DFT results

crystal & system & method & result \\
\hline
gaseous tBuNH2⁺ & doublet, cation of: tert-butylamine & ωB97X-D3(BJ) & spin population (Hirshfeld) on the C atom with no C–H bond 0.07; Hirshfeld group spin population ρ$_{spin}$(NH$_{2}$) 0.72 \\
gaseous tBuSH⁺ & doublet, cation of: tert-butanethiol & ωB97X-D3(BJ) & spin population (Hirshfeld) on the C atom with no C–H bond 0.04; Hirshfeld group spin population ρ$_{spin}$(SH) 0.86 \\